Simulation summary

Calculations on a single Co adatom on one layer of pseudomorphic Ni on Cu(111) with transition-state theory on PBEsol (remark: not checked against measurements; the added element's arrangement is assumed) yield a rate per path of hopping in the easiest direction (25 °C) of 2.1e+10 s⁻¹ and a rate per path of hopping in the easiest direction (100 °C) of 5.8e+10 s⁻¹.
Calculations on a single Ir adatom on graphene under 3% of biaxial tension with transition-state theory on PBEsol with r2SCAN+rVV10's prefactor (remark: the same calculation in r2SCAN+rVV10 missed its lab check on barriers) yield a rate per path of hopping in the easiest direction (25 °C) of 1.1e+09 s⁻¹, a rate per path of hopping in the easiest direction (100 °C) of 4.5e+09 s⁻¹, a rate per path of hopping in the easiest direction (250 °C) of 2.2e+10 s⁻¹ and a rate per path of hopping in the easiest direction (400 °C) of 5.2e+10 s⁻¹.
With transition-state theory on PBEsol with r2SCAN+rVV10's prefactor, we obtain for a single W adatom on Au(111) under 1.5% of biaxial tension (remark: not checked against measurements; the adatom is metastable, as it's lower once it enters or rearranges the surface; only a scale, as the barrier is under 3 kT) a rate per path of hopping in the easiest direction (400 °C) of 2.2e+11 s⁻¹.
With transition-state theory on PBEsol with r2SCAN+rVV10's prefactor, we obtain for an adsorbed W monomer on Ag(111) stretched biaxially by 3% (remark: not checked against measurements; only a scale, as the barrier is under 3 kT) a rate per path of hopping in the easiest direction (25 °C) of 4.7e+11 s⁻¹, a rate per path of hopping in the easiest direction (100 °C) of 5.6e+11 s⁻¹, a rate per path of hopping in the easiest direction (250 °C) of 6.8e+11 s⁻¹ and a rate per path of hopping in the easiest direction (400 °C) of 7.5e+11 s⁻¹.
Calculations on one adsorbed Bi atom on an Pd(111) substrate with transition-state theory on PBEsol (remark: the same calculation in r2SCAN+rVV10 missed its lab check on barriers) yield a rate per path of hopping in the easiest direction (25 °C) of 1.5e+10 s⁻¹ and a rate per path of hopping in the easiest direction (100 °C) of 3.7e+10 s⁻¹.
Calculations on a lone Co adatom on the Pd-alloyed Ta(110) surface, with Pd in 25% of top-layer sites with transition-state theory on PBEsol with r2SCAN+rVV10's prefactor (remark: not checked against measurements; functionals disagree on its spin; the added element's arrangement is assumed) yield a rate per path of hopping in the easiest direction (25 °C) of 0.091 s⁻¹, a rate per path of hopping in the easiest direction (100 °C) of 49 s⁻¹, a rate per path of hopping in the easiest direction (250 °C) of 64000 s⁻¹ and a rate per path of hopping in the easiest direction (400 °C) of 3.4e+06 s⁻¹.
Calculations on one adsorbed P atom on an W(211) substrate with transition-state theory on RPBE with PBEsol's prefactor (remark: the same calculation in r2SCAN+rVV10 missed its lab check on barriers) yield a rate per path of hopping in the easiest direction (25 °C) of 910 s⁻¹, a rate per path of hopping in the easiest direction (100 °C) of 86000 s⁻¹, a rate per path of hopping in the easiest direction (250 °C) of 1.6e+07 s⁻¹ and a rate per path of hopping in the easiest direction (400 °C) of 2.8e+08 s⁻¹.
Calculations on a H monomer on bare NiAl(110) with transition-state theory on RPBE with r2SCAN+rVV10's prefactor (remark: the same calculation in r2SCAN+rVV10 missed its lab check on barriers) yield a rate per path of hopping in the easiest direction (25 °C) of 4.3e+09 s⁻¹, a rate per path of hopping in the easiest direction (100 °C) of 2.1e+10 s⁻¹, a rate per path of hopping in the easiest direction (250 °C) of 1.4e+11 s⁻¹ and a rate per path of hopping in the easiest direction (400 °C) of 3.8e+11 s⁻¹.
With transition-state theory on PBEsol, we obtain for one adsorbed V atom on an Rh(110) substrate (remark: the same calculation in r2SCAN+rVV10 missed its lab check on barriers; the adatom is metastable, as it's lower once it enters or rearranges the surface; functionals disagree on its spin) a rate per path of hopping in the easiest direction (25 °C) of 5.3e+09 s⁻¹, a rate per path of hopping in the easiest direction (100 °C) of 1.7e+10 s⁻¹ and a rate per path of hopping in the easiest direction (250 °C) of 6e+10 s⁻¹.
With transition-state theory on RPBE with r2SCAN+rVV10's prefactor, we obtain for one adsorbed F atom on an Al(100) substrate (remark: the same calculation in r2SCAN+rVV10 missed its lab check on barriers; only a scale, as the barrier is under 3 kT) a rate per path of hopping in the easiest direction (250 °C) of 7.2e+11 s⁻¹ and a rate per path of hopping in the easiest direction (400 °C) of 1.3e+12 s⁻¹.
With transition-state theory on PBEsol with r2SCAN+rVV10's prefactor, we obtain for a single Si adatom on Mg(0001) (remark: the same calculation in r2SCAN+rVV10 missed its lab check on barriers; only a scale, as the barrier is under 3 kT) a rate per path of hopping in the easiest direction (400 °C) of 3.7e+11 s⁻¹.